We ran rev-vdW-DF2 on the band of the symmetric Hf-Cl stretch of Cl bonded to Hf (one mode per cell) at the reacting site after the step Si-H* + HfCl4 → Si-HfCl3* + HCl on H–Si(100)(2×1) with one Si–H bond per dimer atom (in-plane cell area of 1.2 nm²) (remark: the product may have lower forms) and found that its harmonic frequency is 370 cm-1.
When the band of the umbrella of CH3 bonded to C (2 modes per cell) at the reacting site after the step O-H* + Hf(MeCp)2Me(OMe) → O-Hf(MeCp)2(OMe)* + CH4 on Q³ α-cristobalite SiO2(101) surface (4.9 SiOH nm⁻²) (in-plane cell area of 1.6 nm²) is calculated with rev-vdW-DF2 (remark: such values missed their lab check in r2SCAN+rVV10; the product may have lower forms), the intensity-weighted band centre (harmonic) is 1369 cm-1.
When the band of the Ge-H stretch of GeH bonded to three Ge (one mode per cell) at the reacting site before the step O-H* + Hf(NMe2)4 → O-Hf(NMe2)3* + HNMe2 on Ge(100)-(2×1), with one OH and one H on each dimer, and every OH on the same side of the row (1.3 nm² cell) is calculated with r2SCAN+rVV10, the harmonic frequency is 2067 cm-1, the Morse-corrected vibrational frequency is 1987 cm-1 and the harmonic band position after H → D exchange is 1472 cm-1.
We ran r2SCAN+rVV10 on the band of the N-H stretch of NH bonded to two Si (9 modes per cell) on β-Si3N4(0001) with 6.0 F and 6.0 NH per nm² (1.5 nm² cell) (remark: such values missed their lab check in r2SCAN+rVV10) and found that its intensity-weighted band centre (harmonic) is 3532 cm-1, its Morse-corrected vibrational frequency is 3376 cm-1 and its harmonic band position after H → D exchange is 2581 cm-1.
We ran r2SCAN+rVV10 on a gain peak (mostly the O-H stretch of weakly hydrogen-bonded OH bonded to Hf; the higher in wavenumber of 2 such) in the infrared difference spectrum (after less before, reacting groups only, field normal to the surface, 20 cm-1 line width) of the step O-H* + HfI4 → O-HfI3* + HI on hydroxylated monoclinic HfO2(-111), with 2.3 terminal OH and 2.3 bridging OH per nm² (1.3 nm² cell) (remark: such values missed their lab check in r2SCAN+rVV10; the product may have lower forms) and found that its harmonic frequency is 3756 cm-1.
When Al on In's site next to C on O's site in bixbyite In2O3 (Ia-3) (charge +4, C1 symmetry, local vibrational mode: the highest of 7 found about its light atoms, mainly a stretch of O-C) is calculated with HSE06 at r2SCAN's lattice (remark: its lab check passed, but had no case like this; further local modes may be missing), the harmonic vibrational frequency is 1458 cm-1.
We ran RPBE at r2SCAN's lattice on a vacancy of Ga next to interstitial H in β-Ga2O3 (C2/m) (charge -1, at a 4-fold site of Ga, Cs symmetry, local vibrational mode: the 2nd highest of 2, a bend or wag of H across its bond to O) and found that its harmonic vibrational frequency is 885 cm-1.
When the band of the C-H stretch of CH3 bonded to N (the lower in wavenumber of 2 such; 2 modes per cell) at the reacting site before the step NMe2* + H* → HNMe2 (earlier: HNMe2 dissociates at a bond to H) on bare Ru(0001) (1.0 nm² cell) is calculated with rev-vdW-DF2 (remark: such values missed their lab check in r2SCAN+rVV10), the intensity-weighted band centre (harmonic) is 2713 cm-1.
When O in an interstitial position next to N in an interstitial position in 4H-silicon carbide (4H polytype, charge -1, Cs symmetry, local vibrational mode: the 2nd highest of 5) is calculated with HSE06 at r2SCAN's lattice, the harmonic vibrational frequency is 1102 cm-1.
When gaseous IrHF (name: fluorohydridoiridium) is calculated with ωB97X-D3(BJ) (remark: a ground state's spin is unsure), the harmonic vibrational wavenumber (mode 1 of 3, in increasing order) is 510 cm-1, the harmonic vibrational wavenumber (mode 2 of 3, in increasing order) is 657 cm-1 and the harmonic vibrational wavenumber (mode 3 of 3, in increasing order) is 2404 cm-1.
We ran DFT (PBEsol) on the band of the Mo-O stretch of O bonded to Mo (one mode per cell) at the reacting site after the step O-H* + MoOCl4 → O-MoOCl3* + HCl on hydroxylated α-Al2O3(0001), with 15.3 bridging OH per nm² (1.4 nm² cell) (remark: such values missed their lab check in r2SCAN+rVV10; the product may have lower forms) and found that its harmonic frequency is 990 cm-1.
We ran PBEsol at r2SCAN's lattice on H in an interstitial position next to a B substitutional in diamond (carbon) (charge 0, C1 but nearly Cs symmetry, local vibrational mode: the highest of 3, an asymmetric C-H-B stretch) and found that its harmonic vibrational frequency is 2580 cm-1.
We ran DFT (r2SCAN) on W substituting for Mo next to O substituting for S in 2H-molybdenum(IV) sulfide (P6_3/mmc, no. 194) (2H polytype, at the measured lattice, charge 0, Cs symmetry, local vibrational mode: the 2nd highest of 3) (remark: may lie within the host's longitudinal optical band) and found that its harmonic vibrational frequency is 496 cm-1.